Computed values

Formula; Symmetry; Theory; Volume [Å³ per atom]
InAgY; P-6m2; DFT (r2SCAN); 24
Cu2BaSi; R3m; DFT (r2SCAN); 22
Co4Ti3Sc; P4/mmm; DFT (r2SCAN); 14
BaNaCsBr4; P21/m; r²SCAN+rVV10; 38
AmCuBr6; C2/m; r²SCAN+rVV10; 30
Pd4Ni3Co; C2/m; DFT (r2SCAN); 13
Bi2Sn3Te2S4; R-3m; r²SCAN+rVV10; 28
1T-Sc2CCl2; P-3m1; r²SCAN+rVV10; 18